{"formula": "BeSe4Zn3", "sg": "R3m", "xc": "HSE", "formation energy from the elements [eV atom⁻¹]": -0.9}
{"formula": "AlAs3In6P4", "sg": "R3m", "xc": "HSE", "formation energy from the elements [eV atom⁻¹]": -0.4}
{"formula": "B4HfV", "sg": "Pmmm", "case": "1/1 superlattice", "xc": "LDA", "formation energy from the elements [eV atom⁻¹]": -0.9}
{"formula": "AgC4InN4", "sg": "P-43m", "xc": "GGA-PBEsol", "formation energy from the elements [eV atom⁻¹]": 0.6}
{"formula": "Ag2LaPt3", "sg": "Cmmm", "xc": "GGA-PBEsol", "formation energy from the elements [eV atom⁻¹]": -0.5}
{"formula": "AgNaS4SnZn", "sg": "I-4", "xc": "PET-OMat-S (machine-learned potential)", "formation energy from the elements [eV atom⁻¹]": -0.6}
{"formula": "BS", "sg": "Fmm2", "xc": "SevenNet-l3i5+D3(BJ) (machine-learned potential)", "formation energy from the elements [eV atom⁻¹]": -0.5}
{"formula": "C5Nb2Si3", "sg": "P3m1", "xc": "MACE-MPA-0 (machine-learned potential)", "formation energy from the elements [eV atom⁻¹]": 0.0}
{"formula": "GaSc3Se4Te2", "sg": "C2", "xc": "rev-vdW-DF2", "formation energy from the elements [eV atom⁻¹]": -1.2}
{"formula": "Zn3CdO2S2", "sg": "C2", "xc": "HSE", "formation energy from the elements [eV atom⁻¹]": -1.1}
{"formula": "CaGaSc", "sg": "P6_3/mmc", "xc": "GGA-PBEsol", "formation energy from the elements [eV atom⁻¹]": -0.4}
{"formula": "GeS2Se4Sn2", "sg": "P3m1", "xc": "r²SCAN+rVV10", "formation energy from the elements [eV atom⁻¹]": -0.4}
{"formula": "Br6Cs2LiRh", "sg": "P-3m1", "xc": "HSE", "formation energy from the elements [eV atom⁻¹]": -1.5}
{"formula": "InSc2Zn", "sg": "Cmcm", "xc": "optB88-vdW", "formation energy from the elements [eV atom⁻¹]": -0.4}
{"formula": "AlCaPt2Sc", "sg": "I-4m2", "xc": "rev-vdW-DF2", "remark": "doubtful: it includes the strain energy of another functional's geometry", "formation energy from the elements [eV atom⁻¹]": -1.0}
{"formula": "ordered AlP0.8Sb0.2", "sg": "R3m", "xc": "r²SCAN", "formation energy from the elements [eV atom⁻¹]": -0.6}
{"formula": "AlGaInN3", "sg": "Cm", "xc": "GGA-PBEsol", "formation energy from the elements [eV atom⁻¹]": -0.6}
{"formula": "S6SnTaTi", "sg": "P3m1", "xc": "GGA-PBEsol", "remark": "doubtful: it includes the strain energy of another functional's geometry", "formation energy from the elements [eV atom⁻¹]": -0.9}
{"formula": "Li2WO4", "sg": "Fd-3m", "xc": "r²SCAN", "formation energy from the elements [eV atom⁻¹]": -2.4, "measured": "Li2WO4 (hexagonal, R-3): formation enthalpy = -1603.7 kJ/mol, or -2.3745 eV/atom (298 K)"}
{"formula": "Cu2Ni3Y", "sg": "P6/mmm", "xc": "BEEF-vdW", "formation energy from the elements [eV atom⁻¹]": -0.3}
{"formula": "Ag2MnS4Sb", "sg": "I-42m", "xc": "GGA-PBEsol", "formation energy from the elements [eV atom⁻¹]": -0.2}
{"formula": "Hf3SeTe2", "sg": "R32", "xc": "HSE", "formation energy from the elements [eV atom⁻¹]": -1.0}
{"formula": "YScAl6", "sg": "P-6m2", "xc": "HSE", "remark": "doubtful: it includes the strain energy of another functional's geometry", "formation energy from the elements [eV atom⁻¹]": -0.5}
{"formula": "ordered InP0.25As0.75", "sg": "P-4m2", "xc": "LDA", "formation energy from the elements [eV atom⁻¹]": -0.2}